Simulation summary

- gaseous SiMe3(CH2Ph), name: (benzyl)trimethylsilane: ωB97X-D3(BJ) length of the shortest bond between central Si and ligand C 1.872 Å, maximum Si–C distance (central atom to ligand) 1.890 Å, minimum bond angle θ(C–Si–C) 108 degrees, largest carbon–silicon–carbon bond angle 110 degrees
- gaseous SiMe3(tBu)⁺, doublet, cation of: (tert-butyl)trimethylsilane: ωB97X-D3(BJ) length of the shortest bond between central Si and ligand C 1.844 Å, maximum Si–C distance (central atom to ligand) 2.260 Å, minimum bond angle θ(C–Si–C) 103 degrees, largest carbon–silicon–carbon bond angle 115 degrees
- hexagonal CSi in P6_3mc, 4H polytype, in shear on (11-20) along [0001], other stresses relaxed: r2SCAN meta-GGA (remark: past the first instability in r2SCAN) shortest Si–C bond length at peak stress among bonds present in the unstrained crystal 1.82 Å, longest Si-C distance at maximum stress among pairs that are neighbours in the undeformed lattice 2.16 Å